- CaPbHf2O6 (#38): GGA-PBEsol ΔEf -3.05 eV/atom
- RuIrCo (P3m1), +2% uniaxial strain along [11-20]: r²SCAN magnetization M 0.00 μB/atom
- IrCo3Si4 (#146), shear strain of +4.5% between the [0001] and [1-100] directions: MACE-MPA-0 (machine-learned potential) E_strain 8.547 meV per atom, shearing stress 5.327 GPa
- Pb5S3Se2 (R-3m): PET-OMAD-S (machine-learned potential) mean atomic volume 26.8 Å^3/atom